| compound | case | functional | remark | integrated IR absorption intensity per cell, polarised along the surface normal [km/mol] |
|---|---|---|---|---|
| α-cristobalite SiO2(101) slab bearing 4.9 single silanols (≡Si-OH) per square nanometer of surface | band of the Si-O stretch of OH bonded to Si (mixed with the motion of the slab's own bonds; bend of OH bonded to Si; the higher in wavenumber of 2 such; 2 modes per cell) at the reacting site after the step O-MoCl4* + N2H4 → O-MoCl3(NHNH2)* + HCl (earlier: MoCl5 binds at O-H and loses Cl as HCl), A_cell = 1.6 nm² | r²SCAN+rVV10 | not checked against measurements; the product may have lower forms | 150 |